film of cubic palladium (100) on tetragonal AgIn5Se8 (001); r²SCAN+rVV10 with HSE06 band edges (remark: this method failed a lab check: a barrier's change between two metals on one substrate); electron barrier height 0.454 eV; hole barrier height 0.727 eV
gallium nitride with an amorphous Al0.8Nb0.2O1.7 overlayer; DFT-r2SCAN (remark: a learned potential made the glass); density of the dielectric 3.11 g/cm³; ion-clamped dielectric constant of the insulator 2.87
interface between titanium nitride (001) and lithium niobate (11−20); r²SCAN+rVV10 with HSE06 band edges; electron barrier height 0.861 eV
N solute in Ni at 550 K; DFT-r2SCAN; GB segregation free energy -0.726 eV; grain boundary segregation energy for the lowest-energy site -1.01 eV; volume change per solute atom 7.55 Å^3
Fm-3m Au(100) on P41212 TeO2(101); r²SCAN+rVV10 (remark: this method failed a lab check: work of separation); work of separation W_sep 0.599 J m⁻²
tetragonal Ti5Te4 (100) on cubic ruthenium ditelluride (110); r²SCAN+rVV10 (remark: this method failed a lab check: work of separation); work of separation W_sep 1.08 J m⁻²
IrO2 on InAlP2(110); r²SCAN with HSE06 band edges (remark: this method failed a lab check: a barrier's change between two contacts on one III–V crystal; this method failed a lab check: a barrier's change between two nitrides or other such compounds on Si or Ge); electron barrier height 1.75 eV; hole barrier height 0.486 eV
Im-3m Ta(100) on Fd-3m La2Sn2O7(100); r²SCAN+rVV10; shortest interatomic distance across the interface 1.98 Å